DFT results

* trigonal Pt$_2$S$_2$Se$_4$Sn (P3m1, no. 156), neutral Se vacancy ($\mathrm{V_{Se}}$) (site 2 of 4), 36-atom cell, from the pure elements: HSE06+D3(BJ) (remark: doubtful: it includes the strain energy of another functional's geometry) formation energy E$_f$ 2.72 eV
* tetragonal N$_2$OZr$_2$ (I4/mmm, no. 139), neutral N vacancy ($\mathrm{V_{N}}$), 25-atom cell, from the pure elements: r2SCAN+D3(BJ) formation energy E$_f$ 4.24 eV
* InGa4AlP6 (Pmm2), neutral Al-on-Ga antisite (site 4 of 4), 24-atom cell, from the pure elements: HSE06 (remark: doubtful: it includes the strain energy of another functional's geometry) formation energy E$_f$ -0.43 eV
* monoclinic Al$_3$In$_5$Sb$_8$ (Cm, no. 8), neutral Sb self-interstitial ($\mathrm{Sb_{i}}$), 48-atom cell, from the pure elements: r2SCAN formation energy E$_f$ 2.53 eV
* tetragonal Ba$_2$F$_2$Fe$_2$OSe$_2$ (I4/mmm, no. 139), neutral Fe self-interstitial ($\mathrm{Fe_{i}}$), 36-atom cell, from the pure elements: optPBE-vdW (remark: doubtful: it includes the strain energy of another functional's geometry) formation energy E$_f$ 3.84 eV
* tetragonal HfIn$_3$Sc$_2$ (P4/mmm, no. 123), neutral Sc vacancy ($\mathrm{V_{Sc}}$), 24-atom cell, from the pure elements: HSE06 (remark: doubtful: it includes the strain energy of another functional's geometry) formation energy E$_f$ 1.13 eV
* trigonal Au$_2$Ba$_3$P$_4$Zn$_2$ (P$\bar{3}$m1, no. 164), neutral P on the Au site ($\mathrm{P_{Au}}$), 33-atom cell, from the pure elements: OFR2 (remark: doubtful: it includes the strain energy of another functional's geometry) formation energy E$_f$ 1.07 eV
* trigonal Al$_6$Ge$_2$Pd (P31m, no. 157), neutral H interstitial ($\mathrm{H_{i}}$), 27-atom cell, from the pure elements: optB88-vdW (remark: doubtful: it includes the strain energy of another functional's geometry) formation energy E$_f$ 0.41 eV
* trigonal CrN$_3$Ti$_2$ (P$\bar{3}$m1, no. 164), neutral Cr vacancy ($\mathrm{V_{Cr}}$), 48-atom cell, from the pure elements: r2SCAN formation energy E$_f$ 1.36 eV
* monoclinic Cd$_3$Se$_5$TeZn$_3$ (Cm, no. 8), neutral Se vacancy ($\mathrm{V_{Se}}$) (site 5 of 5), 36-atom cell, from the pure elements: PET-OMat-S (machine-learned potential) formation energy E$_f$ 2.42 eV
* BaMg2Au2 (I4/mmm), neutral Mg vacancy, 25-atom cell, from the pure elements: HSE06 (remark: doubtful: it includes the strain energy of another functional's geometry) formation energy E$_f$ 1.07 eV
* AcScTeO6 (P312), neutral Li interstitial, 27-atom cell, from the pure elements: PBEsol formation energy E$_f$ -0.92 eV
* orthorhombic CaO$_6$PbSn$_2$ (Amm2, no. 38), neutral O self-interstitial ($\mathrm{O_{i}}$), 30-atom cell, from the pure elements: r2SCAN formation energy E$_f$ 0.65 eV
* tetragonal Ba$_4$P$_2$S (I4$_1$/amd, no. 141), neutral F interstitial ($\mathrm{F_{i}}$), 28-atom cell, from the pure elements: PBEsol formation energy E$_f$ -3.90 eV
* tetragonal GeIr$_4$La$_2$Sn$_3$ (P$\bar{4}$m2, no. 115), neutral Ir vacancy ($\mathrm{V_{Ir}}$) (site 3 of 3), 30-atom cell, from the pure elements: optB88-vdW (remark: doubtful: it includes the strain energy of another functional's geometry) formation energy E$_f$ -0.11 eV
* monoclinic O$_7$P$_2$Si (P2$_1$/c, no. 14), neutral O vacancy ($\mathrm{V_{O}}$) (site 3 of 4), 40-atom cell, from the pure elements: HSE06 formation energy E$_f$ 4.52 eV